Calculated properties

Formula & Symmetry & Functional & MAE per unit volume [MJ/m³] & MCA energy [meV per magnetic atom] \\
\hline
Y2MnAlC & P4/mmm & r2SCAN with spin–orbit coupling & -0.32 & -0.19 \\